First-principles data

Q: What does PET-OMat-S (machine-learned potential) give for Ga_Al (4-fold site) in orthorhombic Al2Ca2O5 (space group Fmmm) (1 of 8 replaced)?
A: The substitutional energy is 2.83 eV.

Task: estimate the HSE06 result for Ti substituting for W in HfNb3WC5 (space group R3m) (1 in 4).
Answer: substitutional energy -3.12 eV

Task: estimate the mBEEF result for S_O in tetragonal NbLaPO (space group P4/nmm) (1 of 8 replaced) (remark: doubtful: it includes the strain energy of another functional's geometry).
Answer: substitutional energy 4.56 eV

Task: estimate the TM result for Fe_Si (site 1 of 2) in two-layer pseudowollastonite (CaSiO3) (1 of 6 replaced) (remark: doubtful: it includes the strain energy of another functional's geometry).
Answer: substitutional energy 6.07 eV